Simulation summary

Q: What does r2SCAN give for Si on Ga's site next to a vacancy of Ga in InGaZnO4 (P2/m) (Ga and Zn ordered in rows, charge -2, C1 symmetry)?
A: The mean separation of the defect's silicon atom from 2 neighbouring oxygen atoms is 1.626 Å and the net spin magnetic moment is 0 Bohr magnetons.